Computed values

At the r2SCAN shifted to the HSE06 gap level, Cu6Zn3As4S12 (R3) shows an index of refraction at 589 nm for light polarized perpendicular to the c-axis of 3.55 and a refractive index nc at 589 nm of 3.67.

At the r2SCAN level, Mn2FePt (I-4m2) shows a Drude plasma frequency of 4.47 eV, an rms electron group velocity at EF of 4.48 ×10⁵ m/s, a ρ0 × λ of 12.4 ×10⁻¹⁶ Ω m², a plasma frequency along the direction where it is lowest of 4.15 eV, an ωp,max of 5.04 eV and an electrical resistivity times electron mean free path (ρ·λ) for transport along the best axis of 9.75 ×10⁻¹⁶ Ω m².

At the r2SCAN level, Ca3AgAu2 (Cmmm) shows a volume-normalized absorption cross section of a small nanosphere in water (400–700 nm) of 41 μm²/μm³ and a volume-normalized absorption cross section of a small nanosphere in water (700–1350 nm) of 7.8 μm²/μm³.

According to r2SCAN, Ba1 Cr1 La2 N4 (Cmcm, #63) has a formation enthalpy of -1.18 eV atom⁻¹.